DFT results

DFT (PBEsol) gives Ag₂CuGaF₆ (C2/m) an incompressibility of 55 GPa.
optB88-vdW predicts that PdAl2 (Fm-3m) has a density of states within about 0.4 eV of the Fermi energy of 0.407 states/eV per atom.